DFT results

formula; symmetry; case; functional; result
monoclinic BiSb3SeTe5; Cm, no. 8; biaxial ε∥ = +2.4%, (100) plane; PBE+D3(BJ); "maximum first-shell bond length around antimony 3.226 Å; out-of-plane strain ε⊥ for the (100) orientation -2.642 %"
EuGeP2; P3m1; -; PET-OMat-S (machine-learned potential); "second-order elastic constant C11 40.92 GPa; second-order elastic constant C12 23.49 GPa; second-order elastic constant C13 30.91 GPa; second-order elastic constant C33 96.29 GPa; second-order elastic constant C44 -11.54 GPa"